Computed values

r²SCAN predicts that AsIn2Pt8 [P4/mmm] has a K_0 of 213 GPa.
Boltzmann equation in r2SCAN, with S's mass set to 79 gives AgBe2GaS4 [I-42m] (temperature: 300, mass of: S, mass: 79.0) a wave-like tunneling fraction of the lattice thermal conductivity at 300 K from the Boltzmann transport equation in r2SCAN with the mass of one element altered of 1.57 %, a Γ_4ph/Γ_total of heat-carrying phonons at 300 K (r2SCAN, BTE, mass of one element changed) of 13.6 %, a mean free path above which phonons carry half of the heat at 300 K (Boltzmann transport equation, r²SCAN, altered mass for one element) of 75.9 nm, a lattice thermal conductivity along the a axis at 300 K from the Boltzmann transport equation in r2SCAN with the atomic mass of one element changed of 7.18 W/m·K, a κ_L along b at 300 K (r2SCAN, phonon BTE, modified mass for one element) of 7.18 W/m·K and a κ_ph ∥ c (300 K, phonon BTE, DFT-r2SCAN, modified mass for one element) of 6.02 W/m·K.
r2SCAN, intrinsic part, bands filled at 300 K predicts that Ba4BiS2 [Cmcm] (remark: without its moments) has a SHC for spin along the spin-current direction (r2SCAN) of 9 ħ/e S/cm and a σ_SH (r2SCAN) of 0 ħ/e S/cm.
r²SCAN gives La2Au [Pnma] a crystal density of 8.58 g/cm3, an energy above the convex hull of competing phases of -13 meV per atom, a cohesive energy per atom of 4.39 eV per atom and a total density of states (TDOS) at E_F of 0.89 per eV per atom.
HSE06 gives BaInO4Y [Pca21] a net magnetic moment μ of 0.00 Bohr magnetons per atom.
HSE06 gives Nd2OPb [P4/nmm] a crystal density of 8.48 g/cm3 and an energy above the convex hull of competing phases of 14 meV per atom.
HSE06, with r2SCAN's spin-orbit correction gives ordered MoTe1.5Se0.5 [P3m1] a calculated absorber energy bandgap (E_g) in the photodiode of 0.97 eV.
HSE06 predicts that AgGaSe4Zn2 [I-42m] has a highest principal lattice thermal conductivity at 300 K from the Peierls–Boltzmann equation with the HSE06 hybrid functional of 3.66 W/m·K.
r²SCAN gives the (10-14) surface of HfTaC2 [R-3m] a surface formation energy of 1.75 J/m².
HSE06 predicts that HfO8Te3 [Ia-3] has a calculated minimum vertical gap between the valence and conduction bands of 5.32 eV, a crystal density of 6.11 g/cm3 and an energy above the convex hull of competing phases of -25 meV per atom.
r²SCAN predicts that a (121) slab of Dy2Tl [Pmmn] has a surface formation energy of 1.12 J/m².
Boltzmann equation in r2SCAN+U gives scheelite-type BaO4W [I41/a] a κ_C/(κ_P + κ_C) at T = 300 K (r2SCAN+U phonon BTE) of 8.47 %, a lattice thermal conductivity anisotropy κ_max/κ_min at 300 K (r2SCAN+U, BTE) of 1.18, a r2SCAN+U BTE phonon thermal conductivity κ_ph in the direction of poorest heat conduction at 300 K of 2.26 W/m·K, an average phonon linewidth-to-frequency ratio at 300 K from the Boltzmann transport equation with r2SCAN+U of 2.42 % and an orientation-averaged phonon thermal conductivity at T = 300 K from r²SCAN+U Boltzmann transport calculations of 2.53 W/m·K. In the lab, it shows a thermal conductivity of 3 W/(m K) (tetragonal).
HSE06 predicts that La2SrTe4 [I-42d] has a calculated band gap E_g of 1.90 eV.
r²SCAN gives Be2P4PbSi [I-4] a net magnetic moment μ of 0.00 Bohr magnetons per atom.
r²SCAN gives Mo2O3 [R-3c] a crystal density of 7.62 g/cm3, an energy above the convex hull of competing phases of 27 meV per atom, a cohesive energy per atom of 5.81 eV per atom and a total density of states (TDOS) at E_F of 0.13 per eV per atom.
HSE06 gives AgF6Ti [P-1] (remark: the magnetic order is undecided) a net magnetic moment μ of 0.00 Bohr magnetons per atom.
DD-RSH-CAM with spin-orbit coupling predicts that double perovskite Ba2InNbO6 has a calculated excess of the smallest direct bandgap over the fundamental bandgap at the DD-RSH-CAM level of 0.06 eV.
r²SCAN gives C3Hf4 [R-3m] a net magnetic moment μ of 0.00 Bohr magnetons per atom.
r²SCAN predicts that the (101) surface of BaIrIn4 [Pmma] has a work function Φ of 3.32 eV.
r²SCAN predicts that Sr4Zn [Cmcm] has a net magnetic moment μ of 0.00 Bohr magnetons per atom.
r2SCAN+U predicts that B4Ca3Mn3O15Y [Pm] has a net magnetic moment μ of 0.46 Bohr magnetons per atom.
Boltzmann equation in r2SCAN, with Hg's mass set to 112.4 predicts that BeHgSe2 [I-42d] (temperature: 300, mass of: Hg, mass: 112.4) has a κ_l,avg (300 K, BTE, r2SCAN, mass of one element modified) of 2.14 W/m·K, a r2SCAN Boltzmann-transport lattice thermal conductivity κ_l along the best-conducting direction at 300 K after mass substitution on one element of 2.24 W/m·K, a lattice thermal conductivity along the least conductive direction at 300 K (BTE, r2SCAN, one element's atomic mass modified) of 1.95 W/m·K, a κ_L,max/κ_L,min at 300 K (r²SCAN, BTE, mass of one element modified) of 1.15, a r2SCAN BTE isotope-pure κ_ph at T = 300 K, averaged over directions, with one element assigned a different mass of 2.16 W/m·K and an average phonon linewidth-to-frequency ratio at 300 K from the r2SCAN Boltzmann transport equation with the mass of one element modified of 3.00 %.
r²SCAN predicts that BeCu2GeTe4 [I-4] has a lattice thermal conductivity along the most conductive direction at 300 K (BTE, r2SCAN) of 11.98 W/m·K.
r2SCAN+rVV10 gives a (01-12) slab of EuGe2-type CaSi2 a surface formation energy of 1.02 J/m².
HSE06 gives Gd3O6Y [R-3] a κ-weighted median phonon MFP (HSE06, BTE, 300 K) of 105.5 nm and a fractional four-phonon scattering rate Γ_4/Γ_tot of heat-carrying phonons at 300 K from the HSE06 Boltzmann transport equation (BTE) of 2.6 %.
Boltzmann equation in r2SCAN+U gives Dy2MnO6Pt [P21/c] (remark: without scattering by spins) a lattice thermal conductivity anisotropy κ_max/κ_min at 300 K (r2SCAN+U, BTE) of 1.27, a r2SCAN+U BTE phonon thermal conductivity κ_ph in the direction of poorest heat conduction at 300 K of 2.53 W/m·K and an orientation-averaged phonon thermal conductivity at T = 300 K from r²SCAN+U Boltzmann transport calculations of 2.85 W/m·K.
r²SCAN gives MnTaO4 [P2/c] (temperature: 300) a four-phonon scattering rate of heat-carrying phonons normalized to their total rate at 300 K (Boltzmann equation, r2SCAN functional) of 3.4 % and a Λ_50 at 300 K (phonon BTE, r2SCAN) of 37.3 nm.
r²SCAN gives C3CsMnN3 [Fm-3m] a maximum local magnetic moment of 1.36 μ_B, a saturation magnetization of 0.09 T, an absolute value of the spin polarization at E_F of 100 % and a ferromagnetic stabilization energy relative to the lowest competing magnetic order of 16 meV per magnetic atom.
r²SCAN predicts that a (012) slab of orthorhombic CaMnO3 has a surface formation energy of 1.58 J/m².
HSE06+D3 gives Ga2ZrF6 [P-3m1] a highest Γ-point phonon frequency without LO–TO splitting (HSE06) of 612 cm^-1, a HSE06 intensity of the strongest IR band as a share of the total IR intensity of 53 %, a HSE06 I_IR of the most intense line of 2605 km/mol per formula unit, a HSE06 total integrated infrared absorption intensity per unit volume of 28.12 km/mol per Å³ and a position of the strongest IR peak (HSE06) of 428 cm^-1.
r2SCAN+rVV10 predicts that B2Co2Y [I4/mmm] has a K_0 of 158 GPa.
r²SCAN gives double perovskite EuO6SbSr2 an average volume per atom of 14.4 Å3/atom.